{"compound": "CsSbZn", "space_group": "P-6m2", "method": "AFQMC on the volume (with the RPA's size correction and r2SCAN+rVV10's curve)", "volume by AFQMC [Å³ per atom]": 35.58}